Simulation summary

compound	symmetry	method	theoretical E_g^dir [eV]
Tl2HgSe2	C2/m	hybrid DFT (HSE06)	1.25